Simulation summary

Pd2AlSn (P21/c, No. 14), -0.8% [001] uniaxial strain by DFT (r2SCAN) => longest center-to-vertex distance in the Al coordination polyhedron 3.060 Å, mean ε_trans 0.310 %
Li3BiSe4 (I-42m, No. 121) by DFT-LDA => calculated minimum direct energy gap 0.564 eV
MgAs2O6 (P-31m, No. 162) by rSCAN => cell volume per atom 9.9 Å³ per atom
FeNi7 (P-6m2, No. 187) by DFT (PBEsol) (remark: without LO-TO splitting) => highest Γ-point phonon frequency 307 1/cm